Compound & Space group & Case & Functional & Remark & Result & expt. \\
\hline
K2ZrPoO6 & Fm-3m & - & DFT (r2SCAN) & - & atomic volume 14 Å³/atom & - \\
SrAu4Bi4 & I4/m & - & hybrid DFT (HSE06) & - & density of states within about 0.2 eV of the Fermi energy 0.286 states/eV per atom & - \\
InGaO3 II & - & +1.5% shear strain between [1-100] and [0001] & DFT (r2SCAN) & - & calculated band-gap energy 2.2 eV & unstrained InGaO3 (β-Ga2O3 type, C2/m): band gap = 3.3 eV (approximate) \\
SnSi3O8 & C2 & - & revTPSS & doubtful: it includes the strain energy of another functional's geometry & formation energy per atom -2.4 eV atom⁻¹ & - \\
chalcopyrite cadmium germanium arsenide & I-42d & -0.75% biaxial strain in the (110) plane & DFT (r2SCAN) & doubtful: the gap is so narrow that the bands may be crossed or inverted & calculated band-gap energy 0.1 eV & unstrained CdGeAs2 (I-42d): band gap = 0.53 eV (0 K) \\
Mg3CdHf4Ni6 & Pm & - & PET-OMat-S (machine-learned potential) & - & compression modulus 108 GPa & - \\
wurtzite magnesium telluride & P63mc & - & WC & - & average electron effective mass 0.17 m0 & - \\
TiAu3 & Pmmn & - & DFT-PBEsol & - & density of states within about 0.2 eV of the Fermi energy 0.647 states/eV per atom & - \\
anticotunnite lithia & - & -0.75% uniaxial strain along [001] & r²SCAN0 & - & calculated minimum vertical band gap 8.999 eV & - \\
U2PN2 & P-3m1 & - & DFT-PBEsol & doubtful: the cells may be in different spin or electronic states, so their differences needn't come from the stated change & compression modulus 158 GPa & - \\
Hf2Co3Ga & R-3m & - & MACE-MPA-0 (machine-learned potential) & - & atomic volume 14 Å³/atom & - \\
Ca2Ni4AgSn3 & P-4m2 & - & DFT-PBEsol & without LO-TO splitting & highest phonon wavenumber at q = 0 (without LO–TO splitting) 245 cm⁻¹ & - \\